{"formula": "α-quartz SiO2(0001) with 9.7 geminal silanols per nm²", "case": "etch step (*O)SiF3 + HCl(g) + H2O(g) → *OH + H2O(g) + SiClF3(g) (HCl breaking the last Si-O back bond, with H2O as the proton's relay; once the site has reacted with 1 HF), 1.44 nm² cell", "xc": "transition-state theory on RPBE//r2SCAN+rVV10", "remark": "r2SCAN+rVV10 missed its lab check on barriers; a proton is already shared or passed in the adsorbed state", "log10 of the rate constant of crossing the barrier in s⁻¹ (from the adsorbed state, 25 °C)": -21.8, "log10 of the rate constant of crossing the barrier in s⁻¹ (from the adsorbed state, 250 °C)": -7.4}